Simulation summary

[harmonic transition-state theory on optB88-vdW//rev-vdW-DF2] elementary step SiH2I2* → SiHI2* + H* on the Si termination of TaSi2(10-12) at 15.7 nm⁻² F precoverage, slab area 1.53 × 10⁻¹⁴ cm² per cell (remark: the same calculation in rev-vdW-DF2 missed its lab check on clean surfaces' barriers; the layer has a lower arrangement that the search missed; the surface itself rearranges; the layer rearranges into a lower form than its reference; the search may have missed a lower arrangement of the layer; may include a further rebuilding of the surface): log10 of the reaction probability per collision from the gas (300 °C, if the layer doesn't block it) = -9.0
[harmonic transition-state theory on rev-vdW-DF2] reaction Ru(C6H6)(chd)* → Ru(chd)* + C6H6* on Ru(10-15) precovered with 5.9 O per nm², 1.69 nm² cell, chd: 1,3-cyclohexadiene (remark: this method missed its lab check on clean surfaces' barriers; the layer rearranges into a higher form than its reference, and a lower one may exist; the search may have missed a lower arrangement of the layer; may be too fast, as any rise to the separated fragments isn't counted): log10 of the reaction probability per collision from the gas (300 °C, if the layer doesn't block it) = 0.0
[harmonic transition-state theory on rev-vdW-DF2] reaction Rh(MeCp)(chd)* → Rh(cyclo[CH2CHCHCHCHCH])(MeCp)* + H* on Rh(111) precovered with 7.6 O per nm², 1.57 nm² cell, chd: 1,3-cyclohexadiene (remark: this method missed its lab check on clean surfaces' barriers; the layer has a lower arrangement that the search missed; the layer rearranges into a higher form than its reference, and a lower one may exist; the search may have missed a lower arrangement of the layer; any barrier to entering the layer is left out; may be too fast, as any rise to the separated fragments isn't counted): log10 of the reaction probability per collision from the gas (300 °C, if the layer doesn't block it) = -0.1
[harmonic transition-state theory on RPBE//rev-vdW-DF2] decomposition of surface-bound MoOCl4 to surface-bound MoCl4 and O on Mo(321) with 7.2 coadsorbed CH3 per nm², slab area 1.11 × 10⁻¹⁴ cm² per cell (remark: the barrier may be too high, as the path starts above the reactants' lowest state; the layer rearranges into a higher form than its reference, and a lower one may exist; the search may have missed a lower arrangement of the layer; any barrier to entering the layer is left out; may be too fast, as any rise to the separated fragments isn't counted): log10 of the reaction probability per collision from the gas (300 °C, if the layer doesn't block it) = -19.8
[harmonic transition-state theory on rev-vdW-DF2] the reaction IrCl(CO)3* → IrCl(CO)2* + CO* on Ir(111) precovered with 5.8 CH3 per nm², 1.03 nm² cell (remark: this method missed its lab check on clean surfaces' barriers; the saddle has no imaginary mode on a rigid slab; the layer rearranges into a higher form than its reference, and a lower one may exist; may be too fast, as any rise to the separated fragments isn't counted): log10 of the reaction probability per collision from the gas (300 °C, if the layer doesn't block it) = 0.0
[harmonic transition-state theory on r²SCAN+rVV10//rev-vdW-DF2] reaction Co(tmeda)Cl2* → Co(CH3N(CH2)CH2CH2N(CH3)CH3)Cl2* + H* on Si-terminated CoSi2(111) precovered with 5.4 CH3 per nm², 1.49 nm² cell, tmeda: tetramethylethylenediamine (remark: the same calculation in rev-vdW-DF2 missed its lab check on clean surfaces' barriers; the surface itself rearranges; any barrier to entering the layer is left out; may be too fast, as any rise to the separated fragments isn't counted): log10 of the reaction probability per collision from the gas (300 °C, if the layer doesn't block it) = -1.2